compound  symmetry  functional  elastic stiffness constant C44 [GPa]  Poisson's ratio νH in the Hill approximation  longitudinal sound velocity vl (polycrystalline) [km/s]  polycrystalline shear wave velocity [km/s]  θD from the mean sound velocity [K]
Mn2B3  #194  HISS  316.8  0.213  10.35  6.247  1047